amorphous phase of In-Ga-Zn-O with 4:2:3 cation stoichiometry, 32 In atoms, non-defective cell, melt-quench realization 5 by HSE06 on r²SCAN geometries (remark: such values missed their lab check, which had only other elements; a learned potential made the glass) -> site-averaged absolute value of C_Q for ¹¹⁵In (all In sites) 210 MHz, mean absolute value of C_Q (e²qQ/h) for ¹¹⁵In in the 15 InO5 polyhedra 222 MHz, mean absolute value of C_Q (e²qQ/h) for ¹¹⁵In in the 16 InO6 polyhedra 189 MHz
magnesium aluminium oxide spinel, Mo<sub>Al</sub> defect by HSE (remark: less sure for a partly filled d or f shell; the host's gap may be too narrow) -> (2+/3+) CTL above the VBM 0.99 eV, (2+/3+) CTL below the CBM 6.20 eV, (+/2+) CTL above the VBM 2.03 eV, (+/2+) CTL below the CBM 5.15 eV, (0/+) CTL above the VBM 3.26 eV, (0/+) CTL below the CBM 3.92 eV
amorphous In-Ga-O with In:Ga = 1:1, O atom (bonded to 2 In and 1 Ga; 3.97 Å from the defect) at interstitial H (charge -1; as H on metal; nearest metals In at 1.9 Å, In at 2.3 Å, In at 2.7 Å, In at 3.2 Å and Ga at 3.4 Å) by r²SCAN (remark: not checked against measurements; a learned potential made the glass; usually not the lowest form at this charge; without the cell's charged background, about 0.2 eV higher per unit of positive charge; with the core hole its sign may differ) -> initial-state O 1s binding energy relative to the average for oxygen in the defect-free film -0.38 eV, defect-induced initial-state shift in the O 1s binding energy of the same atom -0.30 eV
a shorted capacitor of wurtzite Al0.67Sc0.33N (0001) between Pt(111) electrodes, 8 cation planes thick, ordered alloy with zigzag chains of the rarer cation, fcc Pt strained to fit the film, abrupt single-domain model by PBEsol in Quantum ESPRESSO on r²SCAN+rVV10 geometries (remark: the same calculation in HSE06 missed its lab check) -> n-type Schottky barrier with polarisation pointing away from the interface 1.56 eV, electron barrier Φ<sub>e</sub> at the interface with positive bound polarization charge 1.89 eV, depth of the valence-band maximum below the electrode Fermi level (P away from the interface) 1.30 eV, hole barrier height for polarization directed toward the interface 0.98 eV
bare Ru(0001), reaction MoO2Cl2 → MoO2Cl* + Cl* at a full inhibitor layer of trimethoxy(propyl)silane (bound by Si(nPr)(OMe)3 → SiC6H15O3* + ½ H2; 1.9 per nm²), 1.57 nm² cell, gas at 10 Pa by transition-state theory on optB88-vdW//r²SCAN+rVV10 (remark: not checked against measurements; from a constrained structure, not a true saddle; the adsorbed precursor is ionized, so this holds only at about one per cell; the inhibitors move aside, over an unknown barrier; the rate leaves out the wait in a deeper state, so may be far too fast; the top may be a constrained point on the way into the layer; with estimated vibrations) -> log10 of the surface reaction rate constant relative to the adsorbed state, k in s⁻¹, T = 400 °C 7.2
neutral Na atom interacting with a neutral Zr atom in vacuum, zero of energy at infinitely separated atoms, lowest electronic state obtained by scalar-relativistic Hartree-Fock (remark: not checked against measurements) -> interatomic potential at 0.5 Å 916.8 eV, interatomic potential at 0.6 Å 516.0 eV, interatomic potential at 0.7 Å 300.8 eV, interatomic potential at 0.8 Å 187.0 eV, interatomic potential at 0.9 Å 123.6 eV, interatomic potential at 1 Å 85.45 eV
yttrium-doped tetragonal Hf<sub>0.5</sub>Zr<sub>0.5</sub>O<sub>2</sub> (space group P42/nmc) with Y on 6.25% of its cation sites and compensating vacancies on 1.56% of its O sites, polar-phase (111) in-plane lattice, ε<sub>∥</sub> = 0%, this phase in its lowest-energy epitaxial orientation, single quasirandom Hf<sub>15</sub>Zr<sub>15</sub>Y<sub>2</sub>O<sub>63</sub> supercell by GGA-PBEsol (remark: the same calculation in r2SCAN+rVV10 missed its lab check) -> ε<sub>r</sub>^S (static, mean) 45.0, clamped out-of-plane static dielectric constant, with the fourfold axis tilted about 55° from the normal 43.1, smallest principal value of ε<sub>r</sub>^S (static) 21.8, median principal value of the static relative permittivity tensor, constant strain 55.7, largest principal static ε<sub>r</sub> at constant strain 57.6
Al at the coincidence interface of Cu(111) with Al-terminated wurtzite AlN(0001), most stable site, one solute atom per 0.72 nm², matched at 13:9 surface cells, rotated by 13.9°, AlN strained by -2.2% and -2.2% by r²SCAN (remark: an idealized interface, with no sites tried inside the AlN) -> distance from the Al solute to the nearest Cu atom 2.54 Å, Bader charge of the Al solute 1.69 e, Voronoi volume of the Al solute 11.9 Å^3
the gas-phase dissociation CuBr⁺ → Cu⁺ + Br by ωB97M-V//ωB97X-D3(BJ) (remark: not checked against measurements; includes a large, rough spin-orbit shift) -> dissociation energy at 0 K 1.49 eV
SiHBr<sub>3</sub>* dissociation to SiHBr<sub>2</sub>* + Br* over Si-terminated TiSi(210) (lattice constants b < c < a) by rev-vdW-DF2 (remark: it probably has a faster way to split) -> transition-state Si–Br bond length for the bond being broken 2.96 Å, TS imaginary mode frequency with a frozen slab (absolute value) 34 cm-1, net adsorbate charge at the transition state from Bader analysis -1.02 e, zero-point energy correction to the forward activation energy 0.01 eV
α-cristobalite SiO2(101) with 4.9 single silanols per nm², Si atom (in C2H7NSi; bonded to H and N, and to O of the surface) of the adsorbed product of the step O-SiH(NMe2)2* + H → O-SiH(NMe2)* + HNMe2 (earlier: SiH(NMe2)3 binds at O-H and loses NMe2 as HNMe2), coverage 0.61 per nm² by r²SCAN+rVV10 (remark: the product may have lower forms) -> Si–H bond length 1.49 Å, Si–N bond length 1.75 Å, Si–O bond length to the surface 1.63 Å, z − z(top heavy atom of the adsorbate-free surface) 1.6 Å
wurtzite-phase Al<sub>0.67</sub>Sc<sub>0.33</sub>N(0001) layer between two aluminum (111) contacts held at the same potential, 8 cation planes thick, ordered alloy with zigzag chains of the rarer cation, fcc Al strained to fit the film, abrupt single-domain model, with 1/3 F added for each outermost cation at its top interface, polarized toward the top interface by RPBE on r²SCAN+rVV10 geometries (remark: not checked against measurements; an electrode reconstructed; an electrode reconstructed in the reference capacitor) -> Δ(E<sub>CBM</sub> − E<sub>F</sub>) at the top interface relative to the stoichiometric termination -0.41 eV